compound; symmetry; case; theory; remark; result
In3AlAs4; Pm; -; GGA-PBEsol; -; lowest optical-branch frequency at the BZ center (negative for an imaginary mode) 39.29 cm⁻¹
Mg2ZnHg3Se3Te3; Cm; -; GGA-PBEsol; -; lowest optical-branch frequency at the BZ center (negative for an imaginary mode) 25.58 cm⁻¹
rhombohedral ordered Sn0.375Si0.625; R3m; at 8 GPa; GGA-PBEsol; -; lowest optical-branch frequency at the BZ center (negative for an imaginary mode) 35.14 cm⁻¹
tetragonal CoPt8; I4/mmm; -; r2SCAN meta-GGA; -; lowest optical-branch frequency at the BZ center (negative for an imaginary mode) 92.58 cm⁻¹
monoclinic K2H2S; C2/c; -; PBEsol+SOC; -; lowest optical-branch frequency at the BZ center (negative for an imaginary mode) -109.3 cm⁻¹
rhombohedral CaCd2ZnTe4; R3m; -; HSE06 hybrid DFT; -; lowest optical-branch frequency at the BZ center (negative for an imaginary mode) 17.37 cm⁻¹
tetragonal ZrPd2; I4/mmm; on the lattice of TiPd2; r2SCAN meta-GGA; -; lowest optical-branch frequency at the BZ center (negative for an imaginary mode) 176.4 cm⁻¹
tetragonal GaAl4N2Sb3; I-4m2; -; HSE06 hybrid DFT; doubtful: it relaxed to a cell whose proportions differ from the given one's by over 8%; lowest optical-branch frequency at the BZ center (negative for an imaginary mode) 43.45 cm⁻¹
Pb4SnS4Se; R-3m; +2% biaxial strain in the (0001) plane; GAM; -; lowest optical-branch frequency at the BZ center (negative for an imaginary mode) -92.74 cm⁻¹
rhombohedral Al3B2As5; R3m; -2.4% biaxial strain in the (10-10) plane; PET-OMat-S (machine-learned potential); -; lowest optical-branch frequency at the BZ center (negative for an imaginary mode) 46.34 cm⁻¹
Fe2C; I4/mcm; -; HSE06 hybrid DFT; doubtful; lowest optical-branch frequency at the BZ center (negative for an imaginary mode) -406.8 cm⁻¹
tetragonal Mg2CuSn; P4/mmm; -; GGA-PBEsol; -; "lowest optical-branch frequency at the BZ center (negative for an imaginary mode) 73.85 cm⁻¹; basal-plane resistivity due to electron-phonon scattering at 300 K 7.097 μΩ-cm; ρph(300 K) along c 9.237 μΩ-cm; electron-phonon coupling strength λ 0.479; conduction-electron mean free path at 300 K 11.45 nm"
rhombohedral Ba3La4S9; R3; -; GGA-PBEsol; -; "lowest optical-branch frequency at the BZ center (negative for an imaginary mode) 55.67 cm⁻¹; average ε∞ 5.476; long-wavelength refractive index n∞ averaged over polarisation directions 2.340; double refraction (ne − no) 0.073"
orthorhombic CaLaAuCu; Amm2; on the lattice of CaLaPdCu; GGA-PBEsol; -; lowest optical-branch frequency at the BZ center (negative for an imaginary mode) 80.38 cm⁻¹
monoclinic MgCd3SeTe3; Pm; -; r2SCAN meta-GGA; -; lowest optical-branch frequency at the BZ center (negative for an imaginary mode) 29.40 cm⁻¹
ScCu4Al; F-43m; -; r2SCAN meta-GGA; -; lowest optical-branch frequency at the BZ center (negative for an imaginary mode) 95.57 cm⁻¹
monoclinic Sc3BiSeTe5; Cm; +2% biaxial strain in the (100) plane; r2SCAN+rVV10; -; lowest optical-branch frequency at the BZ center (negative for an imaginary mode) 43.15 cm⁻¹
orthorhombic B5N3PAs; Imm2; +1.5% shear strain between [001] and [100]; HSE06 hybrid DFT; -; lowest optical-branch frequency at the BZ center (negative for an imaginary mode) 184.3 cm⁻¹
tetragonal LaLuScAu3; I4/mmm; -; MACE-MPA-0 (machine-learned potential); -; lowest optical-branch frequency at the BZ center (negative for an imaginary mode) 23.77 cm⁻¹
tetragonal Si2ClF5; I4mm; -; GGA-PBEsol; doubtful; lowest optical-branch frequency at the BZ center (negative for an imaginary mode) -62.00 cm⁻¹
Pd7Ir; Fm-3m; -; HISS; -; lowest optical-branch frequency at the BZ center (negative for an imaginary mode) 94.26 cm⁻¹
PtRhAl2; I4/mmm; -; PET-OMat-S (machine-learned potential); -; lowest optical-branch frequency at the BZ center (negative for an imaginary mode) 59.92 cm⁻¹
orthorhombic ZrCoZn; Cmcm; -; MACE-MPA-0 (machine-learned potential); -; lowest optical-branch frequency at the BZ center (negative for an imaginary mode) 116.8 cm⁻¹
hexagonal MoSi2C3; P63mc; -; HSE06 hybrid DFT; -; lowest optical-branch frequency at the BZ center (negative for an imaginary mode) 79.73 cm⁻¹